First-principles data

| formula | space group | case | functional | formation energy [eV per atom] |
|---|---|---|---|---|
| orthorhombic TlBeCl3 | Pnma | - | r2SCAN | -1.45 |
| hexagonal Cs3Zr2Cl9 | P6_3/mmc | - | r2SCAN+rVV10 | -2.31 |
| YZn3N3 | P63/mmc | - | HSE06 | -0.50 |
| tetragonal TaMn4As4F | I-4 | - | r2SCAN+rVV10 | -0.49 |
| tetragonal Li2MgSnS4 | I-4 | - | r2SCAN | -1.22 |
| TiCoGe | F-43m | - | r2SCAN | -0.45 |
| tetragonal K2MnWO5 | P4mm | - | r2SCAN+U | -2.10 |
| monoclinic NaCaC2N | Cm | - | PBEsol | -0.31 |
| Tl4CrMoCl8 | P4mm | - | r2SCAN+U+rVV10 | -1.11 |
| hexagonal KSn2IrS6 | P6_3/mcm | spin-restricted | PBE | -0.68 |
| rhombohedral RbLuHfO4 | R3m | - | HSEsol | -3.18 |
| SrB6O4N4 | C2 | - | r2SCAN | -2.08 |
| CuScS2 | P3m1 | - | r2SCANh | -1.55 |
| rhombohedral Y3MnAu5 | R-3 | - | r2SCAN | -0.82 |
| rhombohedral Cs2Ba2PtPo2 | R-3m | - | r2SCAN | -1.07 |
| monoclinic Mg3MnTe4 | Pm | - | r2SCAN+rVV10 | -0.87 |